the gas-phase reaction SnCl(NH2)3 → Sn(NH2)3 + Cl
functional: a collision-limit estimate on CCSD(T)//PBE0-D3(BJ)
remark: not checked against measurements
upper-bound log10 k(p→∞) at 200 °C, with k in s⁻¹: -25.1
upper-bound log10 k(p→∞) at 300 °C, with k in s⁻¹: -17.8
upper-bound log10 k(p→∞) at 400 °C, with k in s⁻¹: -12.7

gas-phase reaction ZrCl3Br → ZrCl3 + Br
functional: a collision-limit estimate on PBE0-D3(BJ)
remark: not checked against measurements
upper-bound log10 k(p→∞) at 200 °C, with k in s⁻¹: -28.2
upper-bound log10 k(p→∞) at 300 °C, with k in s⁻¹: -20.4
upper-bound log10 k(p→∞) at 400 °C, with k in s⁻¹: -14.9

gas-phase reaction SeMe(tBu) → SeMe + tBu
functional: a collision-limit estimate on PBE0-D3(BJ)
remark: not checked against measurements
upper-bound log10 k(p→∞) at 200 °C, with k in s⁻¹: -6.1
upper-bound log10 k(p→∞) at 300 °C, with k in s⁻¹: -1.6
upper-bound log10 k(p→∞) at 400 °C, with k in s⁻¹: 1.5

gas-phase reaction AsMe2(iBu) → AsMe2 + iBu
functional: a collision-limit estimate on PBE0-D3(BJ)
remark: not checked against measurements
upper-bound log10 k(p→∞) at 200 °C, with k in s⁻¹: -8.3
upper-bound log10 k(p→∞) at 300 °C, with k in s⁻¹: -3.3
upper-bound log10 k(p→∞) at 400 °C, with k in s⁻¹: 0.1

the gas-phase reaction SnH3(NHMe) → SnH3 + NHMe
functional: a collision-limit estimate on ωB97M-V//PBE0-D3(BJ)
remark: not checked against measurements
upper-bound log10 k(p→∞) at 200 °C, with k in s⁻¹: -12.1
upper-bound log10 k(p→∞) at 300 °C, with k in s⁻¹: -6.9
upper-bound log10 k(p→∞) at 400 °C, with k in s⁻¹: -3.2

gas-phase reaction YCp2(NEt2) → YCp2 + NEt2
functional: a collision-limit estimate on ωB97M(2)//PBE0-D3(BJ)
remark: not checked against measurements
upper-bound log10 k(p→∞) at 200 °C, with k in s⁻¹: -18.2
upper-bound log10 k(p→∞) at 300 °C, with k in s⁻¹: -11.5
upper-bound log10 k(p→∞) at 400 °C, with k in s⁻¹: -6.8

the gas-phase reaction Zn(acac)2(NH2Me) → Zn(acac)2 + MeNH2, acac: acetylacetonato
functional: a collision-limit estimate on ωB97M-V//PBE0-D3(BJ)
remark: not checked against measurements
upper-bound log10 k(p→∞) at 200 °C, with k in s⁻¹: 12.0
upper-bound log10 k(p→∞) at 300 °C, with k in s⁻¹: 13.0

gas-phase reaction GaEt3(OMe2) → GaEt3 + Me2O
functional: a collision-limit estimate on PBE0-D3(BJ)
remark: not checked against measurements
upper-bound log10 k(p→∞) at 200 °C, with k in s⁻¹: 12.7

the gas-phase reaction ReCp(CO)2(PEt3) → ReCp(CO)(PEt3) + CO
functional: a collision-limit estimate on ωB97M-V//PBE0-D3(BJ)
remark: not checked against measurements
upper-bound log10 k(p→∞) at 200 °C, with k in s⁻¹: -12.7
upper-bound log10 k(p→∞) at 300 °C, with k in s⁻¹: -7.3
upper-bound log10 k(p→∞) at 400 °C, with k in s⁻¹: -3.5

the gas-phase reaction BMe2(hfac) → BMe2 + hfac, hfac: hexafluoroacetylacetonato
functional: a collision-limit estimate on ωB97M(2)//PBE0-D3(BJ)
remark: not checked against measurements
upper-bound log10 k(p→∞) at 200 °C, with k in s⁻¹: -39.6
upper-bound log10 k(p→∞) at 300 °C, with k in s⁻¹: -28.9
upper-bound log10 k(p→∞) at 400 °C, with k in s⁻¹: -21.4

gas-phase reaction Si(NHtBu)(OMe)3 → Si(OMe)3 + NHtBu
functional: a collision-limit estimate on ωB97M-V//PBE0-D3(BJ)
remark: not checked against measurements
upper-bound log10 k(p→∞) at 200 °C, with k in s⁻¹: -31.1
upper-bound log10 k(p→∞) at 300 °C, with k in s⁻¹: -22.1
upper-bound log10 k(p→∞) at 400 °C, with k in s⁻¹: -15.7

gas-phase reaction Cr(CO)5(NCMe) → Cr(CO)4(NCMe) + CO, NCMe: acetonitrile
functional: a collision-limit estimate on ωB97M-V//PBE0-D3(BJ)
remark: not checked against measurements
upper-bound log10 k(p→∞) at 200 °C, with k in s⁻¹: 3.3
upper-bound log10 k(p→∞) at 300 °C, with k in s⁻¹: 6.0
upper-bound log10 k(p→∞) at 400 °C, with k in s⁻¹: 8.0

gas-phase reaction La(NEt2)3 → La(NEt2)2 + NEt2
functional: a collision-limit estimate on PBE0-D3(BJ)
remark: not checked against measurements
upper-bound log10 k(p→∞) at 200 °C, with k in s⁻¹: -15.1
upper-bound log10 k(p→∞) at 300 °C, with k in s⁻¹: -8.9
upper-bound log10 k(p→∞) at 400 °C, with k in s⁻¹: -4.6

the gas-phase reaction Ni(PMe3)2 → Ni(PMe3) + PMe3
functional: a collision-limit estimate on CCSD(T)//PBE0-D3(BJ)
remark: not checked against measurements; a ground state's spin is unsure; a large T1 diagnostic
upper-bound log10 k(p→∞) at 200 °C, with k in s⁻¹: -6.3
upper-bound log10 k(p→∞) at 300 °C, with k in s⁻¹: -1.9
upper-bound log10 k(p→∞) at 400 °C, with k in s⁻¹: 1.1

gas-phase reaction [LiCl]2 → 2 LiCl
functional: a collision-limit estimate on ωB97M-V//PBE0-D3(BJ)
remark: not checked against measurements
upper-bound log10 k(p→∞) at 200 °C, with k in s⁻¹: -6.4
upper-bound log10 k(p→∞) at 300 °C, with k in s⁻¹: -2.5
upper-bound log10 k(p→∞) at 400 °C, with k in s⁻¹: 0.3

gas-phase reaction InH2Br → InH2 + Br
functional: a collision-limit estimate on CCSD(T)//PBE0-D3(BJ)
remark: not checked against measurements
upper-bound log10 k(p→∞) at 200 °C, with k in s⁻¹: -23.5
upper-bound log10 k(p→∞) at 300 °C, with k in s⁻¹: -16.6
upper-bound log10 k(p→∞) at 400 °C, with k in s⁻¹: -11.8